Calculated properties

* monoclinic FrAgCu$_{2}$Se$_{2}$ (#12), +2% (010) biaxial strain: PBEsol low-frequency dielectric constant 7.7
* ordered K<sub>0.5</sub>Na<sub>0.25</sub>Li<sub>0.25</sub>CuSe (C2/m): HSE06 calculated band-gap energy 1.31 eV
* Na<sub>2</sub>RbSbO<sub>4</sub> (I-42m), +1% equibiaxial strain in (001): HISS calculated band-gap energy 5.33 eV
* Y3RhZn2 (P4/mmm): BEEF-vdW (remark: without LO-TO splitting) highest-frequency Γ mode without LO–TO splitting 180 1/cm
* AuCsS<sub>2</sub> (P4/mbm): PET-MAD-S 1.6+D3(BJ) (machine-learned potential) G<sub>H</sub> 14.93 GPa, E<sub>VRH</sub> 38.48 GPa, elastic stiffness constant C<sub>11</sub> 38.99 GPa, elastic stiffness constant C<sub>12</sub> 19.02 GPa, elastic stiffness constant C<sub>13</sub> 14.18 GPa, elastic stiffness constant C<sub>33</sub> 127.1 GPa
* Mg2Ga (P4/nmm), on the lattice of Mg2Si: WC N(E) within ~0.2 eV of E<sub>F</sub> 0.375 states/eV per atom
* ordered Cd<sub>0.25</sub>Zn<sub>0.75</sub>Se<sub>0.5</sub>Te<sub>0.5</sub> (R3m), uniaxially strained by +1.5% along [11-20]: WC volume 27.2 A^3/atom
* Ga<sub>3</sub>Zn<sub>3</sub>Te<sub>2</sub>SeI<sub>3</sub> (P31m), lattice fixed to that of Hg<sub>3</sub>Ga<sub>3</sub>Te<sub>2</sub>SeI<sub>3</sub>: HSE06+D3 mean nearest-neighbor separation 2.556 angstrom, average distance from the Zn site to the atoms in its nearest-neighbour shell 2.406 angstrom